* Ge, C-S pair (CGe–SGe), at the measured lattice, charge +1, spin 1/2, about C3v symmetry, nucleus: Ge with 4 Ge at 2.45 Å, 5.76 Å from the atom with the most spin, mean of 3 alike: PBEsol on HSE06 geometries (remark: the isotropic part lacks core polarization) isotropic ⁷³Ge hyperfine coupling a -3.78 MHz, axial ⁷³Ge hyperfine coupling b (A∥ = a + 2b) -0.73 MHz